| compound | space group | case | method | remark | CBM effective mass [m_e] |
|---|---|---|---|---|---|
| GaIn3P4 | #160 | -2.4% biaxial strain in the (0001) plane | PBEsol | - | 0.07 |
| AsGaY2N4 | #6 | - | LDA | - | 2.62 |
| MgGeO2 | #99 | - | GLLB-SC | - | 0.55 |
| ZrO2 | P42/nmc | - | LDA+U | - | 0.77 |
| Al2Ga2InAs5 | #119 | - | r²SCAN+D3(BJ) | - | 0.09 |
| TiZrPb2O6 | #25 | +2.25% shear strain between [100] and [001] | LDA | doubtful | 0.87 |
| InScAl2N4 | #119 | - | PBEsol | - | 0.49 |
| MgCdTe2 | #156 | -0.8% biaxial strain in the (0001) plane | PBEsol | - | 0.11 |
| NiHfGe | #216 | - | WC | - | 0.62 |
| orthorhombic perovskite MgGeO3 | - | +1% biaxial strain in the (001) plane | LDA | - | 0.37 |
| Cs2NaLaCl6 | P4/mmm | at 8 GPa | LDA | - | 1.06 |
| Ga4InAlP4As2 | #8 | +2% biaxial strain in the (100) plane, other dimensions held | PBEsol | - | 0.07 |